According to MACE-MPA-0 (machine-learned potential), the (110) surface of V3Ru2 (P4/mmm) (8.4 Å film) has an E_surf of 2.27 J/m².

According to GAM, Au2CsP(110) surface (Cmcm, No. 63) (8.7 Å film) (remark: doubtful: it includes the strain energy of another functional's geometry) has an E_surf of 0.37 J/m².

At the PET-MAD-S 1.6 (machine-learned potential) level, AlIn2AsSb2(100) surface (I-4m2, No. 119) (6.6 Å film) shows an E_surf of 0.58 J/m².

According to PBEsol, Ga2InLa4(10-11) surface (R-3m, No. 166) (8.9 Å film) has an E_surf of 0.91 J/m².

At the SevenNet-l3i5 (machine-learned potential) level, ε-HFeO2(100) surface (8.3 Å film) shows an E_surf of 1.12 J/m². Experimentally, HFeO2 (lepidocrocite (γ), Cmcm) has a mean surface energy of 0.62 J/m² (surface enthalpy, unhydrated surface).

At the MACE-MPA-0 (machine-learned potential) level, VTiO4(110) surface (Pmma, No. 51) (5.3 Å film) shows an E_surf of 0.82 J/m².

At the HSE06 level, ZrMgN2(110) surface (I41/amd, No. 141) (11.0 Å film) shows an E_surf of 2.77 J/m².

At the PBEsol level, Fe4Ge(110) surface (I4/m, No. 87) (13.1 Å film) shows an E_surf of 3.12 J/m².

According to rVV10, the (110) surface of Zr2AuAg (P4mm) (9.8 Å film) (remark: doubtful: it includes the strain energy of another functional's geometry) has an E_surf of 1.65 J/m².

According to r²SCAN, AlIn2PSb2(100) surface (I-4m2, No. 119) (8.8 Å film) has an E_surf of 0.55 J/m².

According to LDA+U, Ta2CuO6(100) surface (P-1, No. 2) (14.6 Å film) (remark: not the ground state; doubtful: it includes the strain energy of another functional's geometry) has an E_surf of 1.10 J/m².

At the EAM (force field) level, 4H-Ag(11-20) surface (P63/mmc, No. 194) (7.2 Å film) shows an E_surf of 1.08 J/m². Experimentally, Ag (Fm-3m) has a mean surface energy of 1.1 J/m² (at the melting point).

According to LDA, SnPbSTe(010) surface (P21/m, No. 11) (4.3 Å film) (remark: doubtful: it includes the strain energy of another functional's geometry) has an E_surf of 0.30 J/m².

At the EAM (force field) level, the (11-20) surface of Ni2CuAl2 (R3m) (6.7 Å film) shows an E_surf of 1.48 J/m².

At the HSE06 level, Al2CoRu2(001) surface (I4/mmm, No. 139) (7.0 Å film) (remark: doubtful: it includes the strain energy of another functional's geometry) shows an E_surf of 1.31 J/m².

At the r²SCAN+SOC level, In3B2PAs4(100) surface (Imm2, No. 44) (5.7 Å film) (remark: doubtful: it includes the strain energy of another functional's geometry) shows an E_surf of 0.56 J/m².

At the r²SCAN+D3(BJ) level, AlGaBAs3(100) surface (Imm2, No. 44) (7.5 Å film) shows an E_surf of 0.92 J/m².

At the SevenNet-0 (machine-learned potential) level, the (001) surface of TiGeO4 (P21/c) (9.8 Å film) shows an E_surf of 0.93 J/m².

According to PBEsol, MoZrSi(010) surface (Pnma, No. 62) (7.0 Å film) has an E_surf of 2.72 J/m².

According to PBEsol, NiO2F(110) surface (C2221, No. 20) (7.9 Å film) has an E_surf of 0.75 J/m².

At the r²SCAN level, AlMg5Ca6(100) surface (Immm, No. 71) (8.2 Å film) shows an E_surf of 0.66 J/m².

According to MACE-MPA-0+D3(BJ) (machine-learned potential), ordered Cd0.75Zn0.25S0.5Te0.5(11-20) surface (P3m1, No. 156) (10.7 Å film) has an E_surf of 0.34 J/m².

At the LDA level, In3Te(110) surface (Pnma, No. 62) (8.8 Å film) (remark: doubtful: it includes the strain energy of another functional's geometry) shows an E_surf of 0.40 J/m².

At the HSE06 level, the (001) surface of LaPdSn (Pnma) (4.0 Å film) (remark: doubtful: it includes the strain energy of another functional's geometry) shows an E_surf of 1.10 J/m².

According to MACE-MPA-0 (machine-learned potential), Al3PAs2(100) surface (I-4m2, No. 119) (6.0 Å film) has an E_surf of 0.69 J/m².

According to optB86b-vdW, Zn2Au2Pd5(001) surface (C2/m, No. 12) (11.3 Å film) (remark: doubtful: it includes the strain energy of another functional's geometry) has an E_surf of 1.65 J/m².

At the EAM (force field) level, Pd3Pt3Mo(0001) surface (P63/m, No. 176) (4.5 Å film) shows an E_surf of 1.85 J/m².

At the r²SCAN level, Mn3Si(100) surface (Pmmn, No. 59) (8.2 Å film) (remark: doubtful: it includes the strain energy of another functional's geometry) shows an E_surf of 2.19 J/m².

According to LDA, SnPbSe2(11-20) surface (R-3m, No. 166) (8.5 Å film) (remark: doubtful: it includes the strain energy of another functional's geometry) has an E_surf of 0.44 J/m².

According to PBEsol, RhNb4Ta3(110) surface (P4/mmm, No. 123) (9.2 Å film) has an E_surf of 2.52 J/m².

At the HISS level, CoSrTeO5(010) surface (C2/c, No. 15) (9.4 Å film) (remark: doubtful: it includes the strain energy of another functional's geometry) shows an E_surf of 1.84 J/m².

At the HSE06 level, GaCrAg2F8(010) surface (Cmmm, No. 65) (3.8 Å film) shows an E_surf of 0.08 J/m².